{"formula": "single Co adatom on Cu(111) with Bi in a quarter of its top layer", "xc": "transition-state theory on RPBE with r2SCAN+rVV10's prefactor", "remark": "not checked against measurements; the added element's arrangement is assumed; the prefactor is assumed, and may be tenfold off", "rate constant k_ex(25 °C) per path for exchange with a surface atom [s⁻¹]": 100, "rate constant k_ex(100 °C) per path for exchange with a surface atom [s⁻¹]": 13000, "rate constant k_ex(250 °C) per path for exchange with a surface atom [s⁻¹]": 3.1e+06, "rate constant k_ex(400 °C) per path for exchange with a surface atom [s⁻¹]": 6.5e+07}